Calculated properties

formula & symmetry & method & formation energy [eV/atom] \\
\hline
KFe2Cl6 & #2 & r2SCAN+U+rVV10 & -1.34 \\
AmAt2·2H2O & C2/c & r2SCAN meta-GGA & -1.17 \\
RbFe(SO4)2 & #12 & r2SCAN+U & -1.79 \\
Rb2BaMgBi2 & #26 & r2SCAN+rVV10 & -0.75 \\
Y6Cu2Zn & Immm & r2SCAN meta-GGA & -0.17 \\
CoCr2Se3S & #8 & r2SCAN meta-GGA & -0.72 \\
Sc4Ir2Au & #166 & r2SCAN meta-GGA & -0.93 \\
NiC4O4·4H2O & #15 & r2SCAN+U+rVV10 & -0.93 \\